Within DFT (r2SCAN), a Zn atom (bonded to 4 O; 2.36 Å from the defect) at an O vacancy holding one H (charge +1; as H on metal; the missing O was bonded to 2 Ga and 1 Zn; nearest metals Ga at 1.8 Å, Ga at 2.0 Å, Zn at 2.7 Å, Zn at 2.9 Å and Zn at 3.2 Å) in amorphous InGaZnO₄ generated with a cooling rate of 3 K/ps (remark: such values missed their lab check; a learned potential made the glass) is found to have a quadrupole coupling C_Q of ⁶⁷Zn of 34.1 MHz and a field-gradient asymmetry η of 0.09.